Simulation summary

Calculations on ScGaO3 (Pm-3m) with r²SCAN yield an atomic volume of 10.5 Å³ per atom.